amorphous HfO<sub>2</sub> with 6.7 F atoms/nm², C atom (bonded to H and 2 O) of intact adsorbed HCOOH, surface concentration Γ = 0.84 nm⁻² by r2SCAN ΔSCF on r2SCAN+rVV10 geometries (remark: not checked against measurements; one small patch, and a learned potential made the glass; the surface is metastable, as it has a lower form; at best metastable, as a reacted form is lower; a bond of the surface opens; less sure, as electrons probably drifted into a level that the hole pulls down) => C 1s core-level shift relative to C bonded to H and 2 O in gas-phase HCOOH -0.82 eV, carbon 1s shift, final-state (screening) part, relative to C bonded to H and 2 O in gaseous HCOOH -2.46 eV
Mg interstitial in a-Ni<sub>50</sub>Zr<sub>50</sub>, relaxation started from the biggest holes in the network, averaged over sites by RPBE on r2SCAN geometries (remark: the same calculation in r2SCAN missed its lab check; a learned potential made the glass; single hops understate the barrier to diffusion) => lowest single-hop migration barrier 1.04 eV